Crystal, Space group, Case, Functional, Remark, γ_surf [J/m²], expt.
(100) MnP-type tungsten phosphide surface, -, t_film = 8.5 Å, PET-OMat-S (machine-learned potential), -, 2.1, -
(10-10) LiSbTe2 surface, "P-3m1, no. 164", t_film = 3.7 Å, PBEsol, -, 0.5, -
GeSc2SeTe3, Imm2, "(100) surface, 8.6 Å film", PW91, doubtful: it includes the strain energy of another functional's geometry, 0.2, -
(0001) α-quartz silica surface, "P3221, no. 154", t_film = 12.7 Å, PBEsol, -, 2.4, "SiO2 (quartz, P3121): mean surface energy 0.78 J/m² (powder)"
(010) Ti2N2O surface, "Cmc21, no. 36", t_film = 12.1 Å, MACE-MPA-0 (machine-learned potential), -, 1.2, -
MnAs, Pnma, "(001) surface, 11.9 Å film", AM05, doubtful: it includes the strain energy of another functional's geometry, 1.6, -
(110) RuCoSi2 surface, "P4/mmm, no. 123", t_film = 8.2 Å, PET-MAD-S 1.6 (machine-learned potential), -, 1.3, -
(11-20) In5PAs3Sb surface, "R3m, no. 160", t_film = 6.5 Å, PBEsol, -, 0.5, -
europium monoxide (EuO), "Fm-3m, no. 225", "(001) slab, t_film = 5.1 Å", PBEsol, doubtful: it includes the strain energy of another functional's geometry, 0.7, -
(110) ZrTiN2 surface, "P4/mmm, no. 123", t_film = 6.7 Å, PET-OMAD-S (machine-learned potential), -, 1.3, -
(11-20) ScZn2Te3H surface, "P-6m2, no. 187", t_film = 5.8 Å, r²SCAN, doubtful: it includes the strain energy of another functional's geometry, 0.2, -
(100) Li2AgF6 surface, "P42/mnm, no. 136", t_film = 4.7 Å, PBE, doubtful: it includes the strain energy of another functional's geometry, 0.4, -
(110) bcc iron surface, "Im-3m, no. 229", t_film = 7.9 Å, PBEsol, -, 2.9, "Fe (α (bcc), Im-3m): mean surface energy 2.2 J/m²"
(11-20) NaSnP surface, "P63mc, no. 186", t_film = 7.9 Å, TPSS, doubtful: it includes the strain energy of another functional's geometry, 0.5, -
LiGaO2, Pna21, "(100) surface, 13.5 Å film", LAK, doubtful: it includes the strain energy of another functional's geometry, 1.6, -
nickel (Ni), "Fm-3m, no. 225", "(001) slab, t_film = 5.2 Å", LDA, doubtful: it includes the strain energy of another functional's geometry, 2.9, "Ni (Fm-3m): mean surface energy 1.9 J/m² (solid-vapour, near melting point)"